DFT results

Ag₄In₅, (100)-oriented film, approximately 10 Å thick; PBEsol; work function: 4.14 eV
TaMoNiAl (110) (F4̄3m), film 8.7 angstroms in thickness; PBEsol; work function: 4.49 eV